compound  symmetry  theory  remark  result
Cd₆MnO₈  No. 225  r2SCAN+U  -  thermal-conductivity-weighted median phonon mean free path Λ50 at 300 K (Boltzmann transport, r2SCAN with Hubbard U) 54.5 nm; four-phonon contribution to the total scattering rate of heat-carrying phonons at 300 K (BTE, r2SCAN+U) 9.0 %
LiCeTiO₄  No. 129  r2SCAN  the magnetic order is undecided  maximum local magnetic moment 0.86 μB; Js 0.13 T; spin polarization ratio at the Fermi energy (absolute value) 76 %; energy gain of the FM state over the most stable alternative spin configuration 3 meV per magnetic atom